Computed values

* GaN, gallium–nitrogen divacancy ($\mathrm{V_{Ga}}$–$\mathrm{V_{N}}$), charge -1, spin 1/2, about C1 symmetry, nucleus: Ga with 4 N at 1.93 to 1.95 Å, 1.93 Å from the atom with the most spin: DD-PBE0 on HSE06 geometries (remark: the isotropic part lacks core polarization) Fermi contact term for ⁶⁹Ga -91.0 MHz, anisotropic part (A∥ − a$_{iso}$)/2 of the ⁶⁹Ga hyperfine interaction 3.31 MHz
* InGaZnO4 [P2/m], Ga on Zn's site next to a vacancy of Zn, Ga and Zn ordered in rows, charge 0, spin 1/2, about Cs symmetry, nucleus: Ga with 5 O at 1.86 to 2.15 Å, 4.47 Å from the atom with the most spin, mean of 2 alike: HSE06 (remark: this charge is never the stable one; the isotropic part lacks core polarization) Fermi contact term for ⁶⁹Ga -6.79 MHz, anisotropic part (A∥ − a$_{iso}$)/2 of the ⁶⁹Ga hyperfine interaction 0.42 MHz
* beta-Ga$_2$O$_3$, Cu substituting for Ga ($\mathrm{Cu_{Ga}}$), charge +1, spin 3/2, on the Ga site with 6 O at a mean 2.00 Å, about Cs symmetry, nucleus: Ga with 4 O at 1.81 to 1.93 Å, 3.48 Å from the atom with the most spin, mean of 2 alike: DD-PBE0 on HSE06 geometries (remark: the isotropic part lacks core polarization) Fermi contact term for ⁶⁹Ga -19.4 MHz, anisotropic part (A∥ − a$_{iso}$)/2 of the ⁶⁹Ga hyperfine interaction 0.24 MHz